First-principles data

Calculations on one Na atom on free-standing monolayer 1H-MoS2 with one S vacancy in the upper face, at 6% biaxial tension (where it lands from below) with r²SCAN+rVV10 yield a Bader charge of Na of 0.91 e, a Hirshfeld moment of Na of 0.00 μB, a net spin moment of 1 μB, a shortest Na-S distance of 2.75 Å and a shortest Na-Mo distance of 3.37 Å.
With DFT-r2SCAN, we obtain for Na on Zn's site at the intrinsic stacking fault on (111) in ZnS in F-43m (charge -1) a Bader charge of Na (on the site nearest the fault plane) of 0.83 e, a distance from Na to its nearest atom (on the site nearest the fault plane) of 2.563 Å, a Bader charge of Na (far from the fault) of 0.83 e and a distance from Na to its nearest atom (far from the fault) of 2.556 Å.
Calculations on Na diffusing by the vacancy mechanism in titanium carbide (TiC) in Fm-3m (substituting for Ti, as a complex with a vacant Ti site) with DFT-r2SCAN yield a Bader charge of Na (in the lowest state) of 0.79 e, a magnetic moment of Na (in the lowest state) of 0 μB, a relaxation volume (in the lowest state) of 3.3 Å³ and a shortest Na-C distance (in the lowest state) of 2.29 Å.
With DFT-r2SCAN, we obtain for Na hopping between interstitial positions in Ta₄N₅ in I4/m a Bader charge of Na (in the lowest state) of 0.82 e, a magnetic moment of Na (in the lowest state) of 0 μB, a relaxation volume (in the lowest state) of 5.4 Å³ and a shortest Na-N distance (in the lowest state) of 2.21 Å.